Computed values

| crystal | symmetry | functional | net magnetic moment [μB per atom] |
|---|---|---|---|
| NaHg2AsBr2 | #122 | r²SCAN+rVV10 | 0.00 |
| AlPO4 | #70 | r²SCAN+rVV10 | 0.00 |
| Be2CrO3 | #131 | r²SCAN+U | 0.00 |
| Ra3Cd2O3S2 | #160 | r²SCAN+rVV10 | 0.00 |
| RbVF3 | #166 | r²SCAN+rVV10 | 0.00 |
| Pb2ZnTeO6 | R3 | r²SCANh | 0.00 |
| Ca2CdWO6 | #14 | r²SCAN+U | 0.00 |
| KAlH4 | I41/a | HSE | 0.00 |